DFT results

1. ordered ZnSe0.0625S0.9375 (space group I-43m): r2SCAN meta-GGA modulus of rigidity 35 GPa, Young's modulus of elasticity 92 GPa
2. Ga27GeAs26 (space group F-43m): r2SCAN meta-GGA modulus of rigidity 42 GPa, Young's modulus of elasticity 105 GPa
3. Ba2AgO2Br (space group R-3m): r²SCAN+rVV10 modulus of rigidity 14 GPa, Young's modulus of elasticity 38 GPa
4. Cu26Y (space group Fm-3m): r2SCAN meta-GGA modulus of rigidity 47 GPa, Young's modulus of elasticity 128 GPa